Simulation summary

Crystal  Symmetry  Method  Remark  Harmonic mean of the directional hole effective masses [m₀]
K2NbO6Sb  Fm-3m, no. 225  DFT (PBE)  doubtful  1.401